Computed values

Within r2SCAN, TaFeCoPt (Pmmm, #47) is found to have an elastic constant (C44) of 152 GPa, an elastic constant (C55) of 183 GPa and an elastic constant (C66) of 165 GPa.
cobalt(II) hexafluoroantimonate (CoSb2F12) (P-1, #2) was studied in r2SCAN+U+rVV10, where its elastic constant (C11) equals 47.9 GPa, its elastic constant (C12) equals 16.1 GPa, its elastic constant (C13) equals 14.9 GPa, its elastic constant (C22) equals 70.9 GPa, its elastic constant (C23) equals 20.7 GPa and its elastic constant (C33) equals 43.8 GPa.
(C6H4O2)(C6I2F4) (P-1) was studied in r2SCAN+rVV10, where its elastic constant (C24) equals -0.8 GPa, its elastic constant (C25) equals -1.3 GPa, its elastic constant (C26) equals -1.9 GPa, its elastic constant (C34) equals 1.6 GPa, its elastic constant (C35) equals 4.3 GPa and its elastic constant (C36) equals -0.7 GPa.
Ca4AlSi3 (Pmm2) was studied in r2SCAN, where its elastic constant (C44) equals 33.3 GPa, its elastic constant (C55) equals 39.7 GPa and its elastic constant (C66) equals 48.1 GPa.
Au2O(TeO3)2 (Pba2, #32) was studied in r2SCAN+rVV10, where its elastic constant (C11) equals 61.7 GPa, its elastic constant (C12) equals 43.2 GPa, its elastic constant (C13) equals 14.8 GPa, its elastic constant (C22) equals 147 GPa, its elastic constant (C23) equals 42.9 GPa and its elastic constant (C33) equals 53.7 GPa.
Ba2Au4Ge3Sb (P-4m2, #115) was studied in r2SCAN, where its elastic constant (C11) equals 94.8 GPa, its elastic constant (C12) equals 54.8 GPa, its elastic constant (C13) equals 63.4 GPa, its elastic constant (C33) equals 98.3 GPa, its elastic constant (C44) equals 28.8 GPa and its elastic constant (C66) equals 25.5 GPa.
Within r2SCAN+rVV10, Sc5PTe5 (C2/m) is found to have an elastic constant (C44) of 31.7 GPa, an elastic constant (C55) of 50.3 GPa, an elastic constant (C66) of 30.5 GPa, an elastic constant (C15) of -16.5 GPa, an elastic constant (C25) of 2.1 GPa and an elastic constant (C35) of 8.5 GPa.
Within r2SCAN, Mg2Rh2In3 (C2/m, #12) is found to have an elastic constant (C44) of 58.1 GPa, an elastic constant (C55) of 27.1 GPa, an elastic constant (C66) of 33.3 GPa, an elastic constant (C15) of 0.9 GPa, an elastic constant (C25) of 1.7 GPa and an elastic constant (C35) of 21.2 GPa.
Within r2SCAN, Ti3NiRh2Ga3 (P-62m, #189) is found to have an elastic constant (C11) of 297 GPa, an elastic constant (C12) of 137 GPa, an elastic constant (C13) of 116 GPa, an elastic constant (C33) of 245 GPa and an elastic constant (C44) of 89.6 GPa.
Within r2SCAN, silver indium diphosphate (AgInP2O7) (P21/c, #14) is found to have an elastic constant (C46) of -6.0 GPa.
Within r2SCAN, CdPd3O4 (Pm-3n, #223) is found to have an elastic constant (C11) of 286 GPa, an elastic constant (C12) of 147 GPa and an elastic constant (C44) of 36.0 GPa.
Within r2SCAN+rVV10, Ba2ScInSe5 (Cmc21, #36) is found to have an elastic constant (C44) of 21.2 GPa, an elastic constant (C55) of 33.0 GPa and an elastic constant (C66) of 26.3 GPa.